First-principles data

Task: estimate the TDDFT on the F centre (PBE0, in an embedded cluster) result for Ca2Cl7Cs3 in I4/mmm.
Answer: TDDFT ⟨E_abs⟩ of the F center 2.28 eV, position of the lowest-energy component of the F-center band from time-dependent DFT 2.10 eV and TD-DFT splitting of the F-centre absorption band 0.52 eV

Q: What does TDDFT on the F centre (PBE0, in an embedded cluster) give for Cl4MgRb2 in I4/mmm?
A: The TDDFT ⟨E_abs⟩ of the F center is 2.63 eV, the position of the lowest-energy component of the F-center band from time-dependent DFT is 2.41 eV and the TD-DFT splitting of the F-centre absorption band is 0.32 eV.

Q: What does TDDFT on the F centre (PBE0, in an embedded cluster) give for zincblende magnesium telluride?
A: The TDDFT ⟨E_abs⟩ of the F center is 2.12 eV, the position of the lowest-energy component of the F-center band from time-dependent DFT is 2.12 eV and the TD-DFT splitting of the F-centre absorption band is 0.00 eV.

Task: estimate the TDDFT on the F centre (PBE0, in an embedded cluster) result for rocksalt calcium selenide in Fm-3m.
Answer: TDDFT ⟨E_abs⟩ of the F center 2.50 eV, position of the lowest-energy component of the F-center band from time-dependent DFT 2.50 eV and TD-DFT splitting of the F-centre absorption band 0.00 eV

Task: estimate the TDDFT on the F centre (PBE0, in an embedded cluster) result for antifluorite sodium sulfide in Fm-3m.
Answer: TDDFT ⟨E_abs⟩ of the F center 2.53 eV, position of the lowest-energy component of the F-center band from time-dependent DFT 2.53 eV and TD-DFT splitting of the F-centre absorption band 0.00 eV